Simulation summary

isolated neutral Mg–Rh diatomic system, most stable electronic state found, plus sign indicates excess positive charge on the Rh side; scalar-relativistic r2SCAN; dipole moment μ at an interatomic distance of 0.2 Å -0.27 D; dipole moment μ at an interatomic distance of 0.25 Å -0.90 D; dipole moment μ at an interatomic distance of 0.3 Å -1.44 D; dipole moment μ at an interatomic distance of 0.35 Å -1.96 D; dipole moment μ at an interatomic distance of 0.4 Å -0.71 D; dipole moment μ at an interatomic distance of 0.45 Å 1.42 D